First-principles data

cubic ZrCe3O8 (Pm-3m) / DFT-PBE (remark: doubtful: the cell and its end members may not have kept one structure) / formation energy referenced to the Fm-3m phases of CeO2 and ZrO2: 31.10 meV per atom